Calculations on PbB5O7F3 in Cmc21, #36 with DFT (r2SCAN) yield an electron mass (along b) of 1.5 m_e, an electron mass (along c) of 4.5 m_e and an electron mass (along a) of 27 m_e. Calculations on LiSr2CeSe4 in P2/m with r2SCAN+rVV10 yield an electron mass (along [101]) of 0.38 m_e, an electron mass (along b) of 0.44 m_e and an electron mass (along [10−1]) of 3.2 m_e. Calculations on CsCu(BF4)2 in R-3 with DFT (r2SCAN) yield an electron mass (in the ab plane) of 0.71 m_e and an electron mass (along c) of 0.74 m_e. With DFT (r2SCAN), we obtain for pyrostilpnite (silver thioantimonite) an electron mass (along b) of 0.47 m_e, an electron mass (at 4° from the normal to the bc plane) of 0.55 m_e and an electron mass (at 4° from c) of 1.1 m_e. Calculations on Zn2VO4(OH) in Pnma, #62 with DFT (r2SCAN) yield an electron mass (along c) of 3.8 m_e, an electron mass (along b) of 6.1 m_e and an electron mass (along a) of 7.6 m_e. With r2SCAN+U, we obtain for Co6OF11 in Amm2, #38 an electron mass (along a) of 5.3 m_e. With r2SCAN+rVV10, we obtain for KIBr in I4/mmm an electron mass (in the ab plane) of 2.6 m_e and an electron mass (along c) of 0.31 m_e. With DFT (r2SCAN), we obtain for LaAlSe2 in Pm, #6 an electron mass (at 4° from a) of 0.37 m_e, an electron mass (along b) of 0.43 m_e and an electron mass (at 4° from the normal to the ab plane) of 0.89 m_e. With DFT (r2SCAN), we obtain for RbK3As2O5 in Cm, #8 an electron mass (at 9° from [101]) of 0.84 m_e, an electron mass (along b) of 2.1 m_e and an electron mass (at 23° from [10−1]) of 4.9 m_e. With r2SCAN+rVV10, we obtain for TlHgSbS3 in P21/m an electron mass (along b) of 0.15 m_e, an electron mass (at 15° from the normal to the ab plane) of 1.0 m_e and an electron mass (at 15° from a) of 1.7 m_e. Calculations on KAgAu2F8 in I-4, #82 with DFT (r2SCAN) yield an electron mass (in the ab plane) of 2.8 m_e. Calculations on Li2CoW2O8 in P-1, #2 with r2SCAN+U yield an electron mass (at 11° from [101]) of 3.9 m_e, an electron mass (at 10° from the normal to the ac plane) of 6.6 m_e and an electron mass (at 7° from [10−1]) of 31 m_e.